With HSE06 on r²SCAN+rVV10 geometries, we obtain for a freestanding ZrO2 membrane with (101) faces and 8 cation layers, derived from the polar oIII polymorph (Pca2_1) (polar axis along c, under +3% biaxial strain, 1 OH⁻ adsorbed on the positive surface and 1 H⁺ on the negative surface per 39 Å² cell) (remark: not checked against measurements; sensitive to the arrangement of H; the k-mesh can miss a band edge) an ionization energy I at the face with positive polarization charge of 7.80 eV, an IE of the P⁻ face of 6.02 eV, an electron affinity (positive polarization face) of 3.36 eV, a depth of the conduction band minimum below the vacuum level of the negative polar face of 1.59 eV and a theoretical energy gap (counting any surface states) of 4.43 eV.

With one-shot HSE06 on r²SCAN+rVV10 orbitals and geometries, we obtain for a free-standing (111) film of 5 cation layers cut from polar orthorhombic (Pca21) Hf0.5Zr0.5O2 (polar axis c, Hf and Zr in alternate planes, with 1 × (F⁻ added on the positive face and H⁺ added on the negative face) per 45 Å² cell) (remark: not checked against measurements; sensitive to the arrangement of H; the k-mesh can miss a band edge) an ionization energy I at the face with positive polarization charge of 8.12 eV, an IE of the P⁻ face of 6.92 eV, an electron affinity (positive polarization face) of 2.60 eV, a depth of the conduction band minimum below the vacuum level of the negative polar face of 1.41 eV and a theoretical energy gap (counting any surface states) of 5.51 eV.

Calculations on a free-standing (101) film of 8 cation layers cut from polar orthorhombic (Pca21) HfO2 (polar axis c, with 5 H2O taken up on each face per 36 Å² cell) with r²SCAN+rVV10 (remark: the same calculation in HSE06 missed its lab check; it may have no barrier to the lower form; some molecules are loosely bound and turn easily; sensitive to the arrangement of H; only metastable; the k-mesh can miss a band edge) yield an E_vac − E_VBM(bulk) at the positive polar surface of 5.89 eV and an ionization energy from the bulk VBM at the negative polar surface of 8.91 eV.